Q: What does rev-vdW-DF2 give for the step Si3H8* → SiH3SiH2* + SiH3* on the (100) surface of CoSi, Co/Si-terminated, precovered with 0.6 iPr-dad per nm² (1.56 nm² cell, iPr-dad: 1,4-diisopropyl-1,4-diazabutadiene)?
A: The transition-state Si–Si bond length for the bond being broken is 3.52 Å, the absolute value of the transition-state imaginary frequency, frozen slab is 132 cm^-1, the q_ads(TS), net Bader charge is -0.01 e and the E_ZPE(TS) − E_ZPE(IS) is -0.01 eV.

Q: What does rev-vdW-DF2 give for the reaction Si2H6* → 2 SiH3* on Ru/Si-terminated CsCl-type RuSi(110) precovered with 3.1 PF3 per nm² (A = 0.97 nm²) (remark: the barrier may be too low, as DFT didn't follow the whole path)?
A: The transition-state Si–Si bond length for the bond being broken is 3.22 Å, the absolute value of the transition-state imaginary frequency, frozen slab is 38 cm^-1, the q_ads(TS), net Bader charge is 0.26 e and the E_ZPE(TS) − E_ZPE(IS) is -0.02 eV.

Task: estimate the rev-vdW-DF2 result for dissociation of adsorbed Si3H8 into adsorbed SiH3SiH2 and SiH3 on the Si-terminated (112) surface of tetragonal MoSi2 carrying 8.1 Cl atoms per nm² (A = 1.24 nm²) (remark: the layer has a lower arrangement that the search missed; the surface itself rearranges; the layer rearranges into a higher form than its reference, and a lower one may exist; may include a further rebuilding of the surface; DFT didn't follow the whole path).
Answer: transition-state Si–Si bond length for the bond being broken 2.52 Å, absolute value of the transition-state imaginary frequency, frozen slab 38 cm^-1, q_ads(TS), net Bader charge -0.02 e and E_ZPE(TS) − E_ZPE(IS) -0.06 eV

Task: estimate the rev-vdW-DF2 result for the reaction Si2Cl6* → 2 SiCl3* on Si-terminated CoSi2(111) precovered with 2.7 Me-amd per nm² (1.49 nm² cell, Me-amd: N,N'-dimethylacetamidinate) (remark: the layer has a lower arrangement that the search missed; the barrier may be too low, as DFT didn't follow the whole path).
Answer: transition-state Si–Si bond length for the bond being broken 3.69 Å, absolute value of the transition-state imaginary frequency, frozen slab 23 cm^-1, q_ads(TS), net Bader charge -1.20 e and E_ZPE(TS) − E_ZPE(IS) -0.08 eV